r²SCAN+rVV10 gives a full inhibitor layer of CF3COOH (bound by CF3COOH + OH* → C2O2F3* + H2O) on amorphous SiO2 with 4.1 OH per nm² (1.45 nm² cell, 3.4 molecules per nm²) (remark: one patch of a glass that a learned potential made; the slab has a lower form) a mean d(O-Si) of the bonds to the surface of 1.66 Å, a mean Bader charge summed over the atoms of a molecule's largest adsorbed fragment of -0.85 e and a change in cell dipole moment relative to the uninhibited surface, positive with the positive end outward of -0.45 e Å.

r²SCAN with HSE06 band edges predicts that a Mg atom occupying a W lattice site (Mg_W) in WO3 (space group P2_1/c, monoclinic) (remark: the host's gap is unsure; the carriers probably lie mostly on the host's atoms) has a (1+/1−) thermodynamic transition level above the valence band edge of 1.37 eV and a (1+/1−) thermodynamic transition level below the conduction band edge of 1.73 eV.

RPBE + a wind-force scattering model gives the jump of one host Ru atom into a neighboring Ru vacancy in RuSi (space group Pm-3m) (2.91 Å jump with fractional vector 1, 0, 0) (remark: the same calculation in r2SCAN missed its lab check; its sign is often wrong in transition metals) an electron-wind parameter K = ρZ_wind for I ∥ jump vector, counted negative when the wind drives the atom along the electron flow of -406 μΩ cm.

LAK on r²SCAN geometries predicts that an H atom (neighbours In at 1.74 Å (which has 4 O); nearest O at 2.66 and 2.75 Å) at an O vacancy holding two H (charge 0; as two H on metals; the missing O was bonded to 4 In; nearest metals In at 2.1 Å, In at 2.4 Å, In at 2.7 Å, In at 2.8 Å and In at 3.5 Å) in am-In2O3 (remark: such values missed their lab check, which had only other elements; a learned potential made the glass; includes a lasting rearrangement of the glass) has a ²H C_Q of 0.055 MHz and a quadrupole asymmetry parameter η of 0.26.

DFT-LDA gives antipolar orthorhombic (Pbca) Hf0.5Zr0.5O2 doped with 6.25 cat.% Ga, charge-compensated by oxygen vacancies on 1.56% of the O sites (epitaxially strained to the (111) plane of the polar phase at +1% biaxial strain, in its own lowest-energy orientation, single Hf15Zr15Ga2O63 SQS) (remark: not checked against measurements) a smallest of the three pseudocubic lattice parameters of 4.979 Å, a bpc (apc ≤ bpc ≤ cpc) of 5.036 Å and a largest of the three pseudocubic cell lengths of 5.194 Å.

r²SCAN-D4//ωB97X-D3(BJ) predicts that gaseous TaEtCl3⁻ (triplet, anion of: trichloro(ethyl)tantalum) (remark: the singlet is spin-contaminated, so the true gap may differ much; a ground state's spin is unsure) has a S–T gap E_singlet − E_triplet (without ZPVE) of 0.12 eV.

r²SCAN + Boltzmann transport with a constant mean free path predicts that Mg2Ir5GaB2 (space group P4/mbm, tetragonal) (r2SCAN-relaxed structure) (remark: this method missed its lab check) has an ordinary RH (B ∥ a, B → 0, 295 K) of 4.14 ×10⁻¹⁰ m³/C, an ordinary weak-field Hall coefficient at 295 K with the field along the c axis (negative for electron-like carriers) of 1.75 ×10⁻¹⁰ m³/C and an orientationally averaged weak-field ordinary Hall coefficient at 295 K of 3.34 ×10⁻¹⁰ m³/C.

r2SCAN meta-GGA predicts that hydrogen interstitial in low-density a-InGaZnO4 with a density of 4.75 g cm⁻³ (net charge +1, hydroxide with Zn–O = 2.05 and 2.10 Å, In–O = 2.10 Å, shortest noncovalent H···O distance 1.48 Å) (remark: a learned potential made the glass; this method's wavenumbers just missed their lab check) has a ν_O-H (harmonic) of 2287 1/cm, an oxygen–hydrogen bond length of 1.042 Å and a net Bader charge of H of 0.63 e.

r²SCAN on r²SCAN+rVV10 geometries gives a surface Al atom (bonded to 3 N; 0.9 Å below the adsorbate-free surface's top heavy atom) beside reacted NF3 (split into N (on N) and 3 × F (on Al)) on bare AlN(10-10) (coverage 1.08 per nm²) (remark: other products may be lower) an Al Bader charge (ground state) of 2.35 e and an Al Bader charge (core-hole state, incl. hole charge) of 2.53 e.

scalar-relativistic ωB97M-V gives a free pair of neutral carbon and tantalum atoms (most stable electronic state found within the spin-unrestricted approach) (remark: unlike r2SCAN's) a Nα − Nβ at R = 1 Å of 1.

rev-vdW-DF2 gives the reaction Mo(acac)3(g) + 4 chd(g) → Mo(s) + 7/2 cyclo[CH2CH2CH2CH2CHCH](g) + 3 CH3CCC(CH3)O(g) + 3 CO(g) (acac: acetylacetonate, chd: 1,3-cyclohexadiene) (remark: this method missed its lab check, putting depositions too far uphill) a ΔEel for the reaction of 7.19 eV, a ΔrG at 200 °C, pi = 1 bar for every gas of 2.84 eV, a ΔrG at 300 °C, pi = 1 bar for every gas of 2.00 eV and a ΔrG at 400 °C, pi = 1 bar for every gas of 1.16 eV.

PBE0-D3(BJ) on r²SCAN+rVV10 geometries predicts that one CH4 molecule in amorphous hydrogenated carbon (a-C:H) containing 36 at.% hydrogen (C96H54 model) (guest in the most stable position of one cell, its centre 2.25 Å from the nearest atom of the empty glass, nearest guest–host pair H–H at 1.80 Å) (remark: not checked against measurements; the glass is a bond-switching model) has a solution energy E_sol (gas-phase reference, negative = bound) of 0.02 eV.

DFT (PBEsol) gives Ca-Si co-doped wurtzite AlN with 16.7% Ca and 16.7% Si on the cation sites ((0001) film, biaxial strain ε = -1%, one Al32Ca8Si8N48 quasirandom cell, no domain walls) (remark: the same calculation in r2SCAN+rVV10 missed its lab check; functionals disagree widely) a d33,eff of a clamped film along the film normal of 3.39 pm/V.

r²SCAN+rVV10//rev-vdW-DF2 gives CCO* → CO* + C* on Ru(10-11) (remark: the same calculation in rev-vdW-DF2 missed its lab check) a forward activation barrier from the adsorbed reactant of 0.44 eV.

r²SCAN+rVV10 gives monoclinic (P21/c) ZrO2 with Lu on 6.25% of the cation sites and compensating vacancies on 1.56% of the O sites (clamped to the polar phase's (001) plane at -2% biaxial strain, in its own lowest orientation, one quasi-random Zr30Lu2O63 cell) a ρ of 6.212 g/cc and an effective polar vibrational mode frequency of 365 1/cm.

HSE06 hybrid DFT predicts that a defect pair of the vacancy and F at an interstitial site (V_Si–F_i) in Si (charge -1, spin 1, about C3v symmetry, nucleus: F with 1 Si at 1.63 Å, part of the defect, 2.82 Å from the atom with the most spin) has a Voronoi spin population of the atom of 0.066 electrons and a net p-electron spin within the atom's projector augmented-wave sphere of 0.020 electrons.